First-principles data

With r²SCAN+rVV10, we obtain for olivine-type SnCa₂S₄ an effective mass of electrons of 1.10 m_e.
Calculations on Cd₃Cs₂Cl₈ (space group C2/m) with r²SCAN+rVV10 yield an effective mass of electrons of 0.48 m_e.
With r²SCAN, we obtain for IrSnS (space group P2₁/c) an effective mass of electrons of 0.63 m_e.
Calculations on BaB₂Se₆ (space group Cmce) with r²SCAN yield an effective mass of electrons of 1.40 m_e.
With r²SCAN+rVV10, we obtain for Mo₂WTe₄Se₂ (space group P6̄m2) an effective mass of electrons of 0.46 m_e.
With r²SCAN, we obtain for K₅CmMo₄O₁₆ (space group P2/m) an effective mass of electrons of 3.80 m_e.
With r²SCAN, we obtain for Cs2Mo3O9(SeO3) (space group P63) an effective mass of electrons of 8.70 m_e.
Calculations on In2(CN2)3 (space group R-3c) with r²SCAN yield an effective mass of electrons of 0.82 m_e.
With r²SCAN+U, we obtain for BiMnO(PO4) (space group P21/c) an effective mass of electrons of 1.30 m_e.
With r²SCAN+rVV10, we obtain for CdMg₂SeS₂ (space group Cmc2₁) an effective mass of electrons of 0.25 m_e.
Calculations on SrCuScSe2S (space group Cmcm) with r²SCAN yield an effective mass of electrons of 0.68 m_e.
Calculations on Ba5TaN5 (space group Pbcm) with r²SCAN yield an effective mass of electrons of 0.52 m_e.